r²SCAN+rVV10 predicts that Ba2Ir2Zn (R-3m) has a formation energy of -0.2 eV atom⁻¹.